DFT results

crystal & symmetry & theory & formation energy [eV/atom] & measured \\
\hline
arsenic trioxide (As$_4$O$_6$) & I$\bar{4}$3m, No. 217 & HSE06+D3 & -1.1 & As2O3 (phase not stated): formation enthalpy = -657 kJ/mol (298 K) \\
Mn$_6$Co$_6$BP$_5$ & P$\bar{6}$2m, No. 189 & r²SCAN & -0.5 & - \\
KZnBi & P4/nmm, No. 129 & r2SCAN+rVV10 & -0.3 & - \\
calcium carbide (CaC$_2$) & Immm, No. 71 & r²SCAN & 0.1 & CaC2 (I4/mmm): formation enthalpy = -62.7 kJ/mol (298 K) \\